Q: What does GGA-PBE give for GeSiO4 in P21, #4 (shear strain of +0.75% between the [001] and [010] directions)?
A: The electron effective mass is 0.59 m_e.

Q: What does GGA-PBE give for B2Nb2SO7 in Cm (-2% biaxial strain in the (010) plane)?
A: The electron effective mass is 2.71 m_e.

Task: estimate the GGA-PBE result for Cs2In2Br3F3 in R3m (+3.6% biaxial strain in the (0001) plane, other dimensions held).
Answer: electron effective mass 0.65 m_e

Task: estimate the LAK result for In4PAs3 in Cm, #8.
Answer: electron effective mass 0.04 m_e

Q: What does GGA-PBEsol give for La4YLuO9 in Cm, #8 (+0.5% (100) biaxial strain)?
A: The electron effective mass is 1.35 m_e.

Q: What does WC give for an atomically thin sheet of palladium disulfide (PdS2)?
A: The electron effective mass is 0.86 m_e.

Task: estimate the PBE+D3(BJ) result for HfSnS2Se2 in P3m1, #156.
Answer: electron effective mass 0.39 m_e

Task: estimate the DFT-LDA result for GaAlAsSb in P3m1, #156 (remark: doubtful: the gap is so narrow that the bands may be inverted).
Answer: electron effective mass 0.13 m_e

Task: estimate the rev-vdW-DF2 result for Ge2SeTe in Pmn21 (+3.38% shear strain between [001] and [010]) (remark: doubtful: the gap is so narrow that the bands may be inverted).
Answer: electron effective mass 0.28 m_e

Task: estimate the PBE+D3(BJ) result for SnMgO2 in P21/m, #11 (-1% (001) biaxial strain).
Answer: electron effective mass 0.62 m_e

Q: What does GGA-PBEsol give for MnZnO3 in R32, #155 (-3% (0001) biaxial strain)?
A: The electron effective mass is 3.04 m_e.

Task: estimate the GGA-PBEsol result for ZrSi5C4Ge2 in R3, #146.
Answer: electron effective mass 0.63 m_e

Task: estimate the r²SCAN+rVV10 result for W4Se3Te5 in P3m1, #156 (+1.6% (0001) biaxial strain).
Answer: electron effective mass 0.52 m_e

Task: estimate the PBE+D3(BJ) result for trigonal selenium in P3221, #154 (+1% uniaxial strain parallel to [0001]).
Answer: electron effective mass 0.08 m_e

Q: What does GGA-PBEsol give for HgPbSSe in P3m1, #156?
A: The electron effective mass is 0.11 m_e.

Task: estimate the r²SCAN result for Pb2ZrHfO6 in R3m (+1.6% uniaxial strain along [0001]).
Answer: electron effective mass 0.37 m_e